First-principles data

[PBEsol] Mg2ScAsO2 (space group No. 139), 4 GPa: volume = 13 Å³/atom
[HSE06@PBE] tetragonal CaC2: calculated band gap = 2.6 eV
[LDA] berlinite AlPO4 (space group P3121), -1% biaxial strain in the (0001) plane: mean electron mass = 0.52 m_e
[PBE] BaSrFe4Se6 (space group Amm2), spins alternating (100) planes: density of states within about 0.4 eV of the Fermi level = 0.625 states/eV per atom, largest spin moment on one atom = 2.447 μB, energy relative to the ferromagnetic start = -142.6 meV per Fe atom